First-principles data

At the r²SCAN+U level, a LuVO$_{3}$(100) slab (Pnma, No. 62) (terminated by 2 O over Lu) shows a tensile surface stress averaged over directions of 0.2 N/m. According to r2SCAN, the (0001) surface of Ti4SnS8 (R-3m) (ending in half a plane of Sn over 4 S) has a tensile surface stress averaged over directions of -0.3 N/m. According to r2SCAN, a hcp Tl(10$\bar{1}$0) slab (terminated by Tl over Tl) has a tensile surface stress averaged over directions of 1.1 N/m. At the r2SCAN level, a half-Heusler MgCuSb(110) slab (F$\bar{4}$3m, No. 216) (terminated by MgCuSb over MgCuSb) shows a tensile surface stress averaged over directions of 1.3 N/m. According to r2SCAN, a brannerite-type MgV$_{2}$O$_{6}$(010) slab (terminated by MgV$_{2}$O$_{6}$ over MgV$_{2}$O$_{6}$) has a tensile surface stress averaged over directions of 1.2 N/m. According to r2SCAN, a Ti$_{4}$N$_{3}$(110) slab (Cmmm, No. 65) (terminated by half a plane of N over 2 Ti) has a tensile surface stress averaged over directions of 1.3 N/m. At the r2SCAN level, the (112) surface of ErPt2Si2 (P4/nmm) (ending in PtSi over Er2Pt2Si2) shows a tensile surface stress averaged over directions of 2.3 N/m. At the r2SCAN level, the (001) surface of LaMg4Rh (Pmma) (ending in La over 2 Mg) shows a tensile surface stress averaged over directions of 1.7 N/m. At the r2SCAN level, a Ba$_{2}$Ni$_{5}$Ge$_{4}$(100) slab (C2/m, No. 12) (terminated by Ba over Ni) shows a tensile surface stress averaged over directions of 1.4 N/m. At the r2SCAN level, a PbFCl-type LaSF(100) slab (terminated by half a plane of LaSF over LaSF) shows a tensile surface stress averaged over directions of 0.9 N/m. At the r2SCAN level, the (100) surface of TiTa2O6 (P42/mnm) (ending in 3 O over TiTa2) shows a tensile surface stress averaged over directions of -0.1 N/m. At the r2SCAN level, the (110) surface of eta-AuSn4 (Ccce) (ending in Sn over Sn) shows a tensile surface stress averaged over directions of 1.1 N/m. According to r2SCAN, a ZnMn$_{2}$S$_{4}$(111) slab (Fd$\bar{3}$m, No. 227) (terminated by half a plane of Mn over Zn) has a tensile surface stress averaged over directions of -0.3 N/m. At the r2SCAN level, a Sr$_{3}$PdIrO$_{6}$(111) slab (C2/c, No. 15) (terminated by Sr over Sr and 2 O) shows a tensile surface stress averaged over directions of 1.0 N/m. According to r2SCAN, a CuPSe(010) slab (Pnma, No. 62) (terminated by CuPSe over CuPSe) has a tensile surface stress averaged over directions of 0.8 N/m. According to r2SCAN, a SrMgPd(101) slab (Pnma, No. 62) (terminated by SrPd over Sr) has a tensile surface stress averaged over directions of 0.9 N/m. According to r2SCAN, a Ti$_{4}$VRh$_{3}$(101) slab (I4/mmm, No. 139) (terminated by half a plane of V over Ti) has a tensile surface stress averaged over directions of 1.6 N/m. According to r2SCAN, a Na$_{2}$In(110) slab (C222$_{1}$, No. 20) (terminated by Na over Na and Na) has a tensile surface stress averaged over directions of 0.3 N/m. At the r2SCAN level, a Ti$_{9}$O$_{2}$N$_{4}$(11$\bar{2}$3) slab (P$\bar{3}$c1, No. 165) (terminated by half a plane of O$_{2}$N$_{4}$ over 9 Ti) shows a tensile surface stress averaged over directions of 1.0 N/m. At the r²SCAN+rVV10 level, a B1 ScSb(100) slab (terminated by ScSb over ScSb) shows a tensile surface stress averaged over directions of 1.4 N/m. According to r2SCAN, a TiNiSi-type LaPdSn(100) slab (terminated by La over Sn) has a tensile surface stress averaged over directions of 0.9 N/m. According to r2SCAN, a trirutile ZnTa$_{2}$O$_{6}$(001) slab (terminated by half a plane of ZnO$_{2}$ over Ta) has a tensile surface stress averaged over directions of -2.3 N/m. According to r2SCAN, a Cu$_{3}$(AsF$_{6}$)F$_{6}$(100) slab (Im$\bar{3}$m, No. 229) (terminated by half a plane of F over F) has a tensile surface stress averaged over directions of 1.0 N/m. At the r2SCAN level, a Zr$_{4}$NbTe$_{4}$(110) slab (I4/m, No. 87) (terminated by Te over Zr) shows a tensile surface stress averaged over directions of -0.8 N/m.